compound	symmetry	system	method	density of states N(E) averaged over approximately EF ± 0.4 eV [states/eV per atom]
Au4In	C2/m, No. 12	In_{Au}^{×}, supercell of 30 atoms	DFT-PBEsol	0.263